Calculated properties

Crystal  Space group  Functional  Remark  ΔH_mix relative to InN (P63mc) and AlN (P63mc) [meV atom⁻¹]
Al7InN8  P3m1  PBE+D3(BJ)  doubtful: it includes the strain energy of another functional's geometry  37.08